Computed values

* Na2TlIn [F-43m]: PET-OMat-S (machine-learned potential) formation energy per atom -0.13 eV atom⁻¹
* LiCo6Bi4 [P-6m2]: DFT-PBE spin polarization near the Fermi level -34.83 %, maximum site-projected spin moment 1.201 μ_B
* CdSn2GeO4 [Cm], on the lattice of MgSn2GeO4: rev-vdW-DF2 computed E_gap 0.62 eV
* Fe3NiP4O16 [Pm]: PBE+U maximum site-projected spin moment 4.340 μ_B